Calculated properties

r2SCAN predicts that Hf$_{4}$RhGa (I422) has an orbital-resolved DOS at E$_{F}$ for Hf 5d (eV⁻¹ per Hf atom) of 0.60, an orbital-resolved DOS at E$_{F}$ for Rh 4d (eV⁻¹ per Rh atom) of 0.32, an orbital-resolved DOS at E$_{F}$ for Ga 4s (eV⁻¹ per Ga atom) of 0.034 and an orbital-resolved DOS at E$_{F}$ for Ga 4p (eV⁻¹ per Ga atom) of 0.19.
r2SCAN gives La$_{2}$Al$_{3}$Ge (P$\bar{6}$m2) a ratio of absorption cross-section to particle volume for a small sphere suspended in water at wavelengths of 400 to 700 nm of 16 μm²/μm³ and a ratio of absorption cross-section to particle volume for a small sphere suspended in water at wavelengths of 700 to 1350 nm of 4.5 μm²/μm³.
r2SCAN+rVV10 shifted to the HSE06 gap predicts that Y$_{2}$TeSe$_{2}$ (Immm) has a long-wavelength limit of the optical refractive index n$_{∞}$ of 2.59, an electronic dielectric constant of 6.70, a 589 nm refractive index of 2.89, a long-wavelength Δn of 0.180, a Δn at 589 nm of 0.299 and a direct-transition absorption onset at α = 1 × 10⁴ cm⁻¹ of 2.57 eV.
r2SCAN gives Sr$_{2}$Pd$_{12}$Sb$_{7}$ (P$\bar{3}$) an average QTAIM charge of Sr of 1.42 e, an average QTAIM charge of Pd of -0.38 e and an average QTAIM charge of Sb of 0.25 e.
r2SCAN+rVV10 gives ordered CdTe$_{0.8}$Se$_{0.2}$ (P3m1) an E(VB) − E(VB−1) of 0.00 eV.
r2SCAN gives Sc$_{3}$CBi (Pm$\bar{3}$m) an ε$_{1}$ at 633 nm of 2.1 and an ε″(633 nm) of 9.4.
r2SCAN+U predicts that Rb$_{2}$NpI$_{2}$Cl$_{4}$ (I4/mmm) has an energy above the hull (EAH) of 51 meV atom⁻¹ and a volumetric mass density of 3.96 g/cm³.
r2SCAN predicts that Co$_{2}$IrAl$_{4}$ (R$\bar{3}$m) has an orbital-resolved DOS at E$_{F}$ for Co 3d (eV⁻¹ per Co atom) of 1.12, an orbital-resolved DOS at E$_{F}$ for Ir 5d (eV⁻¹ per Ir atom) of 0.46 and an orbital-resolved DOS at E$_{F}$ for Al 3p (eV⁻¹ per Al atom) of 0.24.
r2SCAN gives Sr$_{3}$Mg$_{2}$In$_{3}$ (Immm) a Mg-site V$_{zz}$ of 0.42 ×10²¹ V/m², a quadrupole asymmetry parameter for magnesium of 0.99, a magnitude of the Mg quadrupole coupling constant of 2.04 MHz and a highest Mg NQR frequency of 0.540 MHz.
r2SCAN gives CsBa2ReO6 (R-3) a per-atom electron population of the occupied Cs(5p) states of 5.9, a VBM-referenced center of mass of the occupied Cs 5p partial DOS of -7.20 eV, a per-atom electron population of the occupied Ba(5p) states of 5.9, a VBM-referenced center of mass of the occupied Ba 5p partial DOS of -10.96 eV, a per-atom electron population of the occupied Re(5d) states of 3.8 and a VBM-referenced center of mass of the occupied Re 5d partial DOS of -4.50 eV.
r2SCAN predicts that La$_{2}$CuZn$_{7}$ (P$\bar{4}$m2) has a mean Bader basin volume V$_{Bader}$ of La of 23.0 Å^3, a mean Bader basin volume V$_{Bader}$ of Cu of 17.2 Å^3 and a mean Bader basin volume V$_{Bader}$ of Zn of 18.2 Å^3.
r2SCAN+rVV10 gives Ba6Sb2PI3 (C2/m) a Sb-site V$_{zz}$ of 4.71 ×10²¹ V/m², a quadrupole asymmetry parameter for antimony of 0.00, a magnitude of the Sb quadrupole coupling constant of 61.8 MHz, a highest Sb NQR frequency of 18.5 MHz, a P-site V$_{zz}$ of 1.21 ×10²¹ V/m² and a quadrupole asymmetry parameter for phosphorus of 0.01.
r2SCAN predicts that IrPd3Pt4 (I4/mmm) has an ε$_{1}$ at 633 nm of -24 and an ε″(633 nm) of 23.
r2SCAN+U+rVV10 shifted to the HSE06 gap gives (NH$_{4}$)$_{2}$CrF$_{5}$·6H$_{2}$O (P$\bar{3}$c1) a refractive index at 589 nm (E ⊥ c) of 1.45 and a real part of the refractive index for E ∥ c at 589 nm of 1.48.
r2SCAN+rVV10 predicts that Cs2USb2S6 (C2/m) has a formation energy from the elements of -1.00 eV per atom.
r2SCAN predicts that LaRh2Sb (Pnma) has an ε$_{1}$ at 633 nm of 2.8 and an ε″(633 nm) of 18.
r2SCAN+rVV10 predicts that lead diselenide (C2/m) has a calculated min. direct gap (incl. SOC) of 0.55 eV.
r2SCAN+rVV10 gives Y4IrTe2S (P2/m) a B$_{0}$ of 72 GPa.
r2SCAN predicts that HfNbCu (P4/nmm) has an elastic shear modulus of 57.4 GPa, a modulus of elasticity of 152 GPa, a Poisson ratio (ν) of 0.33, a volumetric mass density of 10.8 g/cm³, a bulk modulus −V(∂P/∂V) of 145 GPa and a Ranganathan–Ostoja-Starzewski anisotropy index of 0.06.
r2SCAN predicts that Ag$_{5}$Au$_{6}$Zn (Cmmm) has a wavelength of the reflectance dip of 440 nm and a reflectance at the dip of 43 %.
r2SCAN gives ZrTi$_{2}$Ni$_{3}$PdAs$_{4}$ (Pm) an electronic DOS at the Fermi energy of 0.16 per eV per atom.
r2SCAN+rVV10 predicts that C16H16O14U (P-1) has an elastic constant C$_{45}$ of -4.3 GPa, an elastic constant C$_{46}$ of 2.9 GPa and an elastic constant C$_{56}$ of -0.4 GPa.
r2SCAN+U+rVV10 gives CsMoBr6 (C2/c) a Mo magnetic moment of 1.10 Bohr magnetons.
r2SCAN gives LiPd3Ga (Cmcm) an intensity reflection coefficient at 450 nm of 51 %, an intensity reflection coefficient at 550 nm of 53 %, an intensity reflection coefficient at 633 nm of 62 % and an intensity reflection coefficient at 650 nm of 63 %.